{"compound": "In6P5As", "space_group": "C222", "system": "Ga substituting for In (next to 1 As and 3 P), 1 in 12", "method": "r2SCAN meta-GGA", "ΔE_sub [eV]": -0.10}
{"compound": "CaCuP", "space_group": "P63/mmc", "system": "zinc substitutional on copper (Zn_Cu), 1/8 substitution", "method": "r2SCAN meta-GGA", "ΔE_sub [eV]": 0.67}
{"compound": "4H-ZnS", "system": "cadmium substitutional on zinc (Cd_Zn) (site 1 of 2), 1/16 substitution", "method": "DFT (PBE)", "remark": "doubtful: it includes the strain energy of another functional's geometry", "ΔE_sub [eV]": 0.55}
{"compound": "GeSi3O8", "space_group": "C2", "system": "silver substitutional on silicon (Ag_Si) (site 2 of 2), 1/6 substitution", "method": "DFT (PBE)", "ΔE_sub [eV]": 11.10}
{"compound": "Ge3Si3N8", "space_group": "Cc", "system": "gallium substitutional on germanium (Ga_Ge) (site 1 of 3), 1/6 substitution", "method": "PBEsol+D3(BJ)", "remark": "doubtful: it includes the strain energy of another functional's geometry", "ΔE_sub [eV]": 1.27}
{"compound": "Sc7AlN8", "space_group": "Cmmm", "system": "magnesium substitutional on scandium (Mg_Sc) (site 3 of 3), 1/14 substitution", "method": "DFT (PBE)", "remark": "doubtful: it includes the strain energy of another functional's geometry", "ΔE_sub [eV]": 3.41}
{"compound": "SiGe7", "space_group": "Amm2", "system": "gallium substitutional on germanium (Ga_Ge) (site 4 of 5), 1/28 substitution", "method": "optB86b-vdW", "remark": "doubtful: it includes the strain energy of another functional's geometry", "ΔE_sub [eV]": 0.01}
{"compound": "rhombohedral SbI3", "space_group": "R-3", "system": "arsenic substitutional on antimony (As_Sb), 1/8 substitution", "method": "r2SCAN+D3(BJ)", "ΔE_sub [eV]": 0.76}
{"compound": "HfZrTi2N4", "space_group": "P-1", "system": "vanadium substitutional on titanium, 1/8 substitution", "method": "MACE-MPA-0 (machine-learned potential)", "ΔE_sub [eV]": 1.41}
{"compound": "CrB-type CaSi", "space_group": "Cmcm", "system": "Ga substituting for Si, 1 in 16", "method": "r2SCAN meta-GGA", "remark": "doubtful: it includes the strain energy of another functional's geometry", "ΔE_sub [eV]": -0.08}
{"compound": "TaWSSe3", "space_group": "P3m1", "system": "vanadium substitutional on tantalum, 1/4 substitution", "method": "PBE+D3(BJ)", "ΔE_sub [eV]": 0.45}
{"compound": "Hf2SnSiO8", "space_group": "I-4m2", "system": "zirconium substitutional on tin (Zr_Sn), 1/4 substitution", "method": "SevenNet-l3i5 (machine-learned potential)", "ΔE_sub [eV]": -4.69}
{"compound": "BiSbS3", "system": "Pb substituting for Bi in a sheet, 1 in 4", "method": "LAK", "remark": "doubtful: it includes the strain energy of another functional's geometry", "ΔE_sub [eV]": 0.22}
{"compound": "Hf3NbN4", "space_group": "Pm-3m", "system": "sulfur substitutional on nitrogen (S_N) (next to 6 Hf), 1/16 substitution", "method": "DFT-LDA", "remark": "doubtful: it includes the strain energy of another functional's geometry", "ΔE_sub [eV]": 3.62}
{"compound": "TiNbAl6", "space_group": "P4/mmm", "system": "cadmium substitutional on aluminum (Cd_Al) (next to 8 Al and 4 Nb), 1/24 substitution", "method": "MACE-MPA-0 (machine-learned potential)", "ΔE_sub [eV]": 1.68}
{"compound": "HfTiSi2C4", "space_group": "P3m1", "system": "gallium substitutional on silicon (Ga_Si) (site 1 of 2), 1/8 substitution", "method": "PET-MAD-S 1.6+D3(BJ) (machine-learned potential)", "ΔE_sub [eV]": 1.55}
{"compound": "HfZrTiN3", "space_group": "P3m1", "system": "vanadium substitutional on titanium, 1-in-4 doping, with +3% equibiaxial strain parallel to (0001)", "method": "SevenNet-l3i5 (machine-learned potential)", "ΔE_sub [eV]": 1.74}
{"compound": "CdSiN2", "space_group": "R3m", "system": "oxygen substitutional on nitrogen (O_N) (4-fold site), 1/14 substitution", "method": "MACE-MPA-0 (machine-learned potential)", "ΔE_sub [eV]": -4.01}
{"compound": "Mo2SeTe3", "space_group": "P3m1", "system": "arsenic substitutional on selenium (As_Se), 1/4 substitution", "method": "PET-MAD-S 1.6 (machine-learned potential)", "remark": "doubtful: it includes the strain energy of another functional's geometry", "ΔE_sub [eV]": 0.89}
{"compound": "Rb2MnS2", "space_group": "Ibam", "system": "Cu substituting for Mn, 1 in 6", "method": "r2SCAN+rVV10", "remark": "not the ground state; doubtful: it includes the strain energy of another functional's geometry", "ΔE_sub [eV]": 1.87}
{"compound": "Ge2Si5", "space_group": "R3m", "system": "boron substitutional on silicon (B_Si) (site 4 of 10), 1/30 substitution", "method": "DFT (PBEsol)", "remark": "doubtful", "ΔE_sub [eV]": 0.74}
{"compound": "Na4AgCl5", "space_group": "Immm", "system": "iodine substitutional on chlorine (I_Cl) (site 2 of 3), 1/15 substitution", "method": "DFT (PBE)", "ΔE_sub [eV]": 0.87}
{"compound": "Al4PAs3", "space_group": "Amm2", "system": "tin substitutional on aluminum (Sn_Al) (next to 2 As and 2 P), 1/32 substitution", "method": "MACE-MPA-0 (machine-learned potential)", "ΔE_sub [eV]": 1.14}
{"compound": "AlB2-type TaB2", "space_group": "P6/mmm", "system": "Pb substituting for Ta, 1 in 8", "method": "DFT (PBEsol)", "ΔE_sub [eV]": 8.24}